Simulation summary

magnesium-doped ZrO$_2$, antipolar orthorhombic phase (Pbca), 6.25% of cation sites doped, 3.12% of oxygen sites vacant as compensation, Zr$_{30}$Mg$_2$O$_{62}$ SQS supercell, one configuration, matched to the polar phase's (001) plane at +2% biaxial strain, own lowest-energy orientation by r2SCAN+rVV10 (remark: not checked against measurements) -> shortest pseudocubic lattice parameter 4.961 angstrom, b$_{pc}$ (a$_{pc}$ ≤ b$_{pc}$ ≤ c$_{pc}$) 5.168 angstrom, pseudocubic long-axis length 5.344 angstrom